| crystal | space group | case | method | remark | result |
|---|---|---|---|---|---|
| NbTi3C4 | Pmmm | - | r2SCAN meta-GGA | - | electron-phonon coupling constant λ 0.419; electron mean free path λ (300 K) 8.271 nm |
| B2 HfCo | - | on the lattice of CoIn | r2SCAN meta-GGA | - | nearest-neighbor distance averaged over all atoms 2.692 angstrom; average nearest-neighbor distance at the 8-coordinate Hf site 2.692 angstrom |
| SrLa2S2F4 | I4/mmm | -1% biaxial strain in the (001) plane | HSE06 hybrid DFT | - | cell parameter a 4.014 angstrom; cell parameter along the c axis 19.97 angstrom; crystal density 5.220 g/cc; nearest-neighbor distance averaged over all atoms 2.607 angstrom; minimum distance from S to its nearest neighbors 2.937 angstrom; distance from sulfur to the furthest atom in its first coordination sphere 3.197 angstrom |
| tetragonal NbZrAs | I4/mmm | +1.6% biaxial strain in the (001) plane, other dimensions held | r2SCAN meta-GGA | - | density of electronic states g(E) within roughly 0.2 eV on either side of the Fermi level 0.510 states/eV per atom; strain-induced change in total energy 10.35 meV/atom; average in-plane stress (σxx + σyy)/2 (tensile > 0) 5.391 GPa |
| hexagonal TiSiC2 | P6_3mc | at 5 GPa | DFT-LDA | - | computed VBM–CBM gap 0.9 eV |
| rhombohedral In4ZnAs4S | R3m | - | PET-OMat-S (machine-learned potential) | without LO-TO splitting | highest-frequency Γ mode without LO–TO splitting 282 cm^-1 |
| Zr4C2SbTe | P-6m2 | - | DFT-LDA | - | density of electronic states g(E) within roughly 0.2 eV on either side of the Fermi level 0.402 states/eV per atom |
| orthorhombic GaInMg2Ba | Fmm2 | - | r2SCAN meta-GGA | - | density of electronic states g(E) within roughly 0.4 eV on either side of the Fermi level 0.516 states/eV per atom |